DFT results

crystal	space group	system	method	remark	binding energy of interstitial Br to the vacancy (positive if they attract, without zero-point energy) [eV]	binding energy of interstitial Br to the vacancy (positive if they attract, with zero-point energy) [eV]
pentatitanium trisilicide (Ti5Si3)	P6_3/mcm	bromine trapped by the silicon vacancy, Br next to 9 Ti and 2 Si	DFT (r2SCAN)	not checked against measurements	2.00	2.01